Calculated properties

| Compound | System | Theory | Remark | Mean strain-clamped static permittivity, electronic plus ionic | out-of-plane static dielectric constant (constant strain, long axis parallel to the film normal, twofold axis perpendicular to it) | Mean optical dielectric constant | Lowest principal clamped static permittivity ε^S | Middle eigenvalue of the static dielectric tensor at fixed strain | Maximum principal value of the clamped static dielectric tensor (constant strain) |
|---|---|---|---|---|---|---|---|---|---|
| Sr-doped m-ZrO$_2$ (P21/c), 6.25 cat% Sr, with 3.12% compensating O vacancies | epitaxially strained to the (001) plane of the polar phase at 0% biaxial strain, in its own lowest-energy orientation, single Zr$_{30}$Sr$_2$O$_{62}$ SQS | r²SCAN+rVV10 | not checked against measurements | 20.0 | 17.0 | 4.79 | 16.9 | 21.2 | 21.8 |